Simulation summary

With r2SCAN+D3(BJ), we obtain for 1T-tin(IV) selenide (+1.5% biaxial (10$\bar{1}$0) strain at constant perpendicular cell length) a m$_h$* (harmonic average over directions) of 1.129 m₀, a strain energy per atom of 2.711 meV/atom and a direction-averaged in-plane stress σ$_{ip}$ (positive for tension) of 1.115 GPa.